Compound; Space group; Case; Method; Remark; Result
bare copper (111) substrate; -; "band of the bend of NH bonded to C and two Cu (mixed with the skeletal bend at CH bonded to two C; skeletal bend at C bonded to two C and N; the 4th highest in wavenumber of 4 such; one mode per cell) at the reacting site after the step aniline → NHPh* + H* (aniline dissociates at a bond to H), 0.9 nm² cell"; DFT-PBEsol; "such values missed their lab check in r2SCAN+rVV10; the product may have lower forms"; band position (harmonic approximation) 473 1/cm
gaseous MoOF⁻; -; triplet, anion of: fluorooxomolybdenum; ωB97X-D3(BJ); -; "harmonic frequency ω_1 (of 3 modes, lowest first) 144 1/cm; harmonic frequency ω_2 (of 3 modes, lowest first) 570 1/cm; harmonic frequency ω_3 (of 3 modes, lowest first) 993 1/cm"
hydroxylated α-cristobalite SiO2(101) (single silanols, 4.9 OH/nm²); -; gain peak (mostly the antisymmetric C-H stretch of CH3 bonded to In) in the infrared difference spectrum (after less before, reacting groups only, field normal to the surface, 20 cm-1 line width) of the step O-H* + InMe3 → O-InMe2* + CH4, 1.6 nm² cell; r2SCAN+rVV10; "such values missed their lab check in r2SCAN+rVV10; the product may have lower forms"; band position (harmonic approximation) 3127 1/cm
clean Si(111)-2×2 with adatoms; -; band of the antisymmetric deformation of SnH3 bonded to Si (2 modes per cell) at the reacting site after the step SnH4(g) → SnH3* + H* (at an adatom and the nearest rest atom (bare Si and bare Si)), 1.5 nm² cell; r2SCAN+rVV10; the product may have lower forms; "harmonic vibrational frequency (intensity-weighted average) 711 1/cm; harmonic band position after H → D exchange 505 1/cm"
hafnon (hafnium(IV) silicate); -; H–P defect pair (H_i–P_Si), charge 0, Cs symmetry, local vibrational mode: the highest of 6, mainly a stretch of P-H; HSE06 at r2SCAN's lattice; rough, as the stretch pulls hard on its neighbours; harmonic wavenumber ν̃ 2654 1/cm
InGaZnO4 (indium gallium zinc oxide); P2/m; interstitial N, Ga and Zn ordered in rows, charge +2, C1 symmetry, local vibrational mode: the 2nd highest of 3 found about its light atoms, an asymmetric O-N-O stretch; DFT-r2SCAN; "its lab check passed, but had no case like this; further local modes may be missing"; "harmonic wavenumber ν̃ 975 1/cm; harmonic LVM frequency (defect nitrogen as ¹⁵N instead of ¹⁴N) 954 1/cm"
ferroelectric orthorhombic hafnium dioxide; -; H–Si defect pair (H_i–Si_Hf), charge -1, C1 symmetry, local vibrational mode: the 3rd highest of 6, a bend or wag of H across its bond to Si; DFT-r2SCAN; -; "harmonic wavenumber ν̃ 951 1/cm; harmonic frequency with the defect's ²⁸Si replaced by ³⁰Si 949 1/cm; harmonic vibrational frequency with ¹⁸O substituted for ¹⁶O at an O site 1.64 Å from the defect Si atom 937 1/cm"
germanium-I; -; interstitial H, at the measured lattice, charge -1, C3v symmetry, local vibrational mode: the highest of 2, mainly a stretch of Ge-H; DFT-HSE06; the cell may be too small; harmonic vibrational frequency (64-site supercell, single k-point) 1436 1/cm
gaseous YCl3⁻; -; doublet, anion of: yttrium trichloride; ωB97X-D3(BJ); -; "harmonic frequency ω_1 (of 6 modes, lowest first) 59 1/cm; harmonic frequency ω_2 (of 6 modes, lowest first) 74 1/cm; harmonic frequency ω_3 (of 6 modes, lowest first) 76 1/cm; harmonic frequency ω_4 (of 6 modes, lowest first) 294 1/cm; harmonic frequency ω_5 (of 6 modes, lowest first) 327 1/cm; harmonic frequency ω_6 (of 6 modes, lowest first) 328 1/cm"
(0001)-oriented SiC (4H polytype) with one hydrogen atom bonded to each uppermost silicon atom; -; band of the bend of SiH bonded to three C (6 modes per cell) at the reacting site after the step Si-H* + SiMe3(NMe2) → Si-SiMe3* + HNMe2, 1.0 nm² cell; r2SCAN+rVV10; "the product may have lower forms; less sure, as it couples to atoms that were held"; "harmonic vibrational frequency (intensity-weighted average) 791 1/cm; harmonic band position after H → D exchange 594 1/cm"
alpha-Al2O3; R-3c; C on Al's site next to a vacancy of O, charge +1, C1 symmetry, local vibrational mode: the 2nd highest of 2, mainly a stretch of O-C; DFT-r2SCAN; its lab check passed, but had no case like this; "harmonic wavenumber ν̃ 1062 1/cm; vibrational frequency in the harmonic approximation with the defect's C labelled as ¹³C rather than ¹²C 1036 1/cm; harmonic vibrational frequency with ¹⁸O substituted for ¹⁶O at an O site 1.35 Å from the defect C atom 1048 1/cm"
2H-tungsten(IV) selenide; P6_3/mmc; vacancy–P defect pair (V_Se–P_Se), 2H polytype, at the measured lattice, charge 0, C3v symmetry, local vibrational mode: the 2nd highest of 2, 2-fold degenerate; DFT-r2SCAN; -; "harmonic wavenumber ν̃ 387 1/cm; harmonic mode frequency computed with fewer finite displacements for comparison across exchange-correlation functionals 389 1/cm"
2H-molybdenum(IV) sulfide; -; H–F defect pair (H_i–F_S), 2H polytype, at the measured lattice, charge 0, Cs symmetry, local vibrational mode: the 2nd highest of 3; DFT-HSE06; -; harmonic wavenumber ν̃ 831 1/cm
NH2/H-terminated AlN(10-10) (one NH2 on each surface Al, one H on each surface N); -; "band of the Al-N stretch of NH2 bonded to Al (mixed with the motion of the slab's own bonds; the lower in wavenumber of 2 such; 2 modes per cell) at the reacting site before the step N-H* + MoO2Cl2 → N-MoO2Cl* + HCl, 0.9 nm² cell"; rev-vdW-DF2; -; harmonic vibrational frequency (intensity-weighted average) 692 1/cm
β-gallia; -; N–C defect pair (N_O–C_O), charge +3, at a 3-fold site of O, C1 symmetry, local vibrational mode: the 2nd highest of 2, mainly a stretch of O-C; RPBE at r2SCAN's lattice; "its lab check passed, but had no case like this; the structure may be metastable in r2SCAN"; harmonic wavenumber ν̃ 1041 1/cm
gaseous BI2; -; name: boron diiodide; ωB97X-D3(BJ); -; "harmonic frequency ω_1 (of 3 modes, lowest first) 119 1/cm; harmonic frequency ω_2 (of 3 modes, lowest first) 468 1/cm; harmonic frequency ω_3 (of 3 modes, lowest first) 793 1/cm"